Simulation summary

At the r2SCAN+rVV10 level, an O atom (bonded to C, and to Ru of the surface) of intact adsorbed Ru(acac)3 on bare Ru(0001) slab (coverage 0.63 per nm²) (remark: partly dissociated, with a bond stretched by over 18%) shows an oxygen–carbon bond length of 1.30 Å, an interatomic distance of the O-Ru bond (adsorbate to substrate) of 2.05 Å and a Δz above the uppermost heavy atom of the adsorbate-free surface of 2.0 Å.